Simulation summary

rev-vdW-DF2 run on InAl3S4 (P6_3mc), ε_biax = +2% in the (0001) plane finished: ΔE vs. the undeformed cell = 6.515 meV/atom, ⟨σ∥⟩ (tension positive) = 2.279 GPa
r2SCAN+D3(BJ) run on AgCu3Zn4 (P4/mmm) finished: ΔEf = -0.07 eV/atom
hybrid DFT (HSE06) run on KScC2O6 (R-3) (remark: doubtful: it includes the strain energy of another functional's geometry) finished: ΔEf = -2.24 eV/atom
DFT-PBEsol run on Hf2Zr2N3 (R3m), under uniaxial strain of +1.6% in the [0001] direction finished: volume per atom = 13.3 A^3/atom
DFT-PBEsol run on CuTi4Al5 (P4/mmm) (remark: without LO-TO splitting) finished: highest Γ-point phonon frequency = 312 cm^-1
rev-vdW-DF2 run on Ge4SSe2Te (Pm), +3% shear strain between [010] and [100] finished: computed E_gap = 0.48 eV
PET-OMat-S (machine-learned potential) run on Na2ZnGeTe4 (I-4) (remark: without LO-TO splitting) finished: highest Γ-point phonon frequency = 214 cm^-1
LAK run on K2SiBr6 (I4/m) finished: ΔEf = -1.43 eV/atom